electron-impact dissociative attachment of LaCl2I gas forming LaClI and Cl⁻
functional: r2SCAN-D4//ωB97X-D3(BJ)
remark: not checked against measurements
minimum energy thermochemically required for the reaction at 0 K: 1.68 eV

gas-phase dissociative electron attachment e⁻ + Si(iPr)Cl3 → SiCl3⁻ + iPr
functional: ωB97M-V//ωB97X-D3(BJ)
remark: not checked against measurements
minimum energy thermochemically required for the reaction at 0 K: 0.77 eV

the gas-phase dissociative ionization e⁻ + SiHMeCl2 → SiMeCl2⁺ + H + 2 e⁻
functional: PBE0-D3(BJ)//ωB97X-D3(BJ)
remark: not checked against measurements
minimum energy thermochemically required for the reaction at 0 K: 11.04 eV

gas-phase ion-pair formation e⁻ + Sn(O)Me2 → Sn(O)Me⁺ (rearranged) + CH3⁻ + e⁻
functional: CCSD(T)//ωB97X-D3(BJ)
remark: not checked against measurements
minimum energy thermochemically required for the reaction at 0 K: 7.72 eV

Cl atom loss on electron ionization of gaseous TeO2Cl2 leaving a rearranged TeO2Cl⁺ cation and 2 free electrons
functional: r2SCAN-D4//ωB97X-D3(BJ)
remark: not checked against measurements
minimum energy thermochemically required for the reaction at 0 K: 11.81 eV

gas-phase reaction e + RuBr(CO)4 → Ru(CO)4 + Br⁺ + 2e
functional: B2GP-PLYP-D3(BJ)//ωB97X-D3(BJ)
remark: not checked against measurements
minimum energy thermochemically required for the reaction at 0 K: 13.88 eV

the gas-phase dissociative ionization e⁻ + SnH2I2 → SnH2I⁺ + I + 2 e⁻
functional: PBE0-D3(BJ)//ωB97X-D3(BJ)
remark: not checked against measurements
minimum energy thermochemically required for the reaction at 0 K: 10.21 eV

F-atom loss on electron ionization of gaseous ReOF4 (products: ReOF3⁺ + F + 2 e⁻)
functional: B2GP-PLYP-D3(BJ)//ωB97X-D3(BJ)
remark: not checked against measurements
minimum energy thermochemically required for the reaction at 0 K: 14.28 eV

gas-phase dissociative ionization e⁻ + B(vinyl)Cl2 → B(vinyl)Cl⁺ + Cl + 2 e⁻
functional: ωB97M-V//ωB97X-D3(BJ)
remark: not checked against measurements
minimum energy thermochemically required for the reaction at 0 K: 11.81 eV

gas-phase dissociative electron attachment e⁻ + ZnH(OSiMe3) → ZnH⁻ + OSiMe3
functional: r2SCAN-D4//ωB97X-D3(BJ)
remark: not checked against measurements
minimum energy thermochemically required for the reaction at 0 K: 3.66 eV

gas-phase dissociative electron attachment e⁻ + SiH2(py) → SiH(py)⁻ + H, py: pyridine
functional: CCSD(T)//ωB97X-D3(BJ)
remark: not checked against measurements
minimum energy thermochemically required for the reaction at 0 K: 2.24 eV

gas-phase reaction e + MnH2 → MnH + H⁺ + 2e
functional: PBE0-D3(BJ)//ωB97X-D3(BJ)
remark: not checked against measurements; a ground state's spin is unsure
minimum energy thermochemically required for the reaction at 0 K: 16.51 eV

electron-impact dissociative attachment of CHBr2 gas forming CHBr and Br⁻
functional: B2GP-PLYP-D3(BJ)//ωB97X-D3(BJ)
remark: not checked against measurements; a ground state's spin is unsure
minimum energy thermochemically required for the reaction at 0 K: -0.19 eV

gas-phase dissociative electron attachment e⁻ + InCl2(Me-amd) → InCl2 + Me-amd⁻, Me-amd: N,N'-dimethylacetamidinato
functional: PBE0-D3(BJ)//ωB97X-D3(BJ)
remark: not checked against measurements
minimum energy thermochemically required for the reaction at 0 K: 1.78 eV

electron-induced dipolar dissociation of gaseous LaBr2 into Br⁻ and LaBr⁺
functional: ωB97M-V//ωB97X-D3(BJ)
remark: not checked against measurements
minimum energy thermochemically required for the reaction at 0 K: 6.85 eV

the gas-phase ion-pair formation e⁻ + BF2(OH) → BF(OH)⁺ + F⁻ + e⁻
functional: r2SCAN-D4//ωB97X-D3(BJ)
remark: not checked against measurements
minimum energy thermochemically required for the reaction at 0 K: 11.56 eV

gas-phase ion-pair formation e⁻ + Ga(allyl)Me → Ga(allyl)⁺ + CH3⁻ + e⁻
functional: B2GP-PLYP-D3(BJ)//ωB97X-D3(BJ)
remark: not checked against measurements
minimum energy thermochemically required for the reaction at 0 K: 8.45 eV

gas-phase dissociative electron attachment e⁻ + SnH2(NMe2)2 → SnH2(NMe2) + NMe2⁻
functional: PBE0-D3(BJ)//ωB97X-D3(BJ)
remark: not checked against measurements
minimum energy thermochemically required for the reaction at 0 K: 1.89 eV

the gas-phase dissociative ionization e⁻ + Rh(NH2)(chd) → Rh(chd) + NH2⁺ + 2 e⁻, chd: 1,3-cyclohexadiene
functional: ωB97M-V//ωB97X-D3(BJ)
remark: not checked against measurements
minimum energy thermochemically required for the reaction at 0 K: 14.51 eV

fragmentation of an isolated Ru(CO)2(PH3) molecule into Ru(CO)2⁻ and PH3 upon electron attachment
functional: ωB97M-V//ωB97X-D3(BJ)
remark: not checked against measurements
minimum energy thermochemically required for the reaction at 0 K: 0.16 eV

gas-phase dissociative ionization e⁻ + BF3(NCMe) → BF3 + MeCN⁺ + 2 e⁻, NCMe: acetonitrile
functional: B2GP-PLYP-D3(BJ)//ωB97X-D3(BJ)
remark: not checked against measurements
minimum energy thermochemically required for the reaction at 0 K: 12.36 eV

gas-phase ion-pair formation e⁻ + HfCl2(OiPr) → HfCl(OiPr)⁺ + Cl⁻ + e⁻
functional: B2GP-PLYP-D3(BJ)//ωB97X-D3(BJ)
remark: not checked against measurements
minimum energy thermochemically required for the reaction at 0 K: 8.25 eV

the gas-phase dissociative electron attachment e⁻ + TiCpMe → TiMe⁻ + Cp
functional: CCSD(T)//ωB97X-D3(BJ)
remark: not checked against measurements
minimum energy thermochemically required for the reaction at 0 K: 3.76 eV

electron-induced dipolar dissociation of gaseous TiF3Cl into F⁻ and TiF2Cl⁺
functional: PBE0-D3(BJ)//ωB97X-D3(BJ)
remark: not checked against measurements
minimum energy thermochemically required for the reaction at 0 K: 11.50 eV

gas-phase dissociative ionization e⁻ + GaMe(nPr) → GaMe⁺ + nPr + 2 e⁻
functional: r2SCAN-D4//ωB97X-D3(BJ)
remark: not checked against measurements
minimum energy thermochemically required for the reaction at 0 K: 8.95 eV

gas-phase dissociative electron attachment e⁻ + SiHMe2 → SiMe2⁻ + H
functional: PBE0-D3(BJ)//ωB97X-D3(BJ)
remark: not checked against measurements
minimum energy thermochemically required for the reaction at 0 K: 2.34 eV

gas-phase dissociative ionization e⁻ + Sn(hmds)2 → Sn(hmds)⁺ + hmds + 2 e⁻, hmds: bis(trimethylsilyl)amido
functional: ωB97M-V//ωB97X-D3(BJ)
remark: not checked against measurements
minimum energy thermochemically required for the reaction at 0 K: 9.12 eV

dissociative electron attachment to gas-phase OsBr4 yielding OsBr3⁻ + Br
functional: CCSD(T)//ωB97X-D3(BJ)
remark: not checked against measurements; a large triples correction; a ground state's spin is unsure
minimum energy thermochemically required for the reaction at 0 K: -0.69 eV

gas-phase reaction e + Fe(PF3) → PF3⁺ + Fe + 2e
functional: CCSD(T)//ωB97X-D3(BJ)
remark: not checked against measurements; a ground state's spin is unsure
minimum energy thermochemically required for the reaction at 0 K: 11.18 eV

gas-phase dissociative electron attachment e⁻ + BCpCl2 → BCpCl + Cl⁻
functional: ωB97M-V//ωB97X-D3(BJ)
remark: not checked against measurements
minimum energy thermochemically required for the reaction at 0 K: 1.42 eV

the gas-phase dissociative electron attachment e⁻ + SOBr2 → SOBr⁻ + Br
functional: r2SCAN-D4//ωB97X-D3(BJ)
remark: not checked against measurements; a ground state's spin is unsure
minimum energy thermochemically required for the reaction at 0 K: -0.23 eV

electron-impact dissociative attachment of SiCl(NH2)3 gas forming Si(NH2)3 and Cl⁻
functional: PBE0-D3(BJ)//ωB97X-D3(BJ)
remark: not checked against measurements
minimum energy thermochemically required for the reaction at 0 K: 1.47 eV